We ran PBEsol on r2SCAN+rVV10 geometries on perovskite BaTiO3 with 1 Al for Ti and 1 interstitial H in 8 formula units (lowest arrangement found, stress-free, space group P1, pseudocubic axes a ≤ b ≤ c) (remark: not checked against measurements) and found that its mean Born effective charge of Ba along a is 2.77 e, its mean Born effective charge of Ba along b is 2.77 e, its mean Born effective charge of Ba along c is 2.86 e, its mean Born effective charge of Ti along a is 6.54 e, its mean Born effective charge of Ti along b is 5.91 e and its mean Born effective charge of Ti along c is 5.74 e.
We ran PBEsol on r2SCAN+rVV10 geometries on a perovskite cell of 8 BaTiO3 units with co-substitution of 4 Ba by Ca and 4 Ti by Hf (one quasi-random cell, stress-free, space group P1, pseudocubic axes a ≤ b ≤ c) (remark: not checked against measurements) and found that its mean Born effective charge of Ba along a is 2.70 e, its mean Born effective charge of Ba along b is 2.72 e, its mean Born effective charge of Ba along c is 2.84 e, its mean Born effective charge of Ca along a is 2.57 e, its mean Born effective charge of Ca along b is 2.59 e and its mean Born effective charge of Ca along c is 2.49 e.